1. Si7C (P-43m), neutral H_{i} center, 32-atom supercell, Si-rich conditions: PBE+D2 (remark: doubtful: it includes the strain energy of another functional's geometry) E_f 0.3 eV